When Pt4Ti2HfAs4 (I-42m) is calculated with PBEsol, the Debye temperature from elastic wave velocities is 246.6 K.
When ZnCu2SiSe2Te2 (Fmm2) is calculated with PBEsol, the Debye temperature from elastic wave velocities is 258.0 K.
We ran SevenNet-l3i5 (machine-learned potential) on Sc3RbCu2O6 (C2/m) and found that its Debye temperature from elastic wave velocities is 354.1 K.
When α-CdSO4 is calculated with r2SCAN, the Debye temperature from elastic wave velocities is 363.7 K.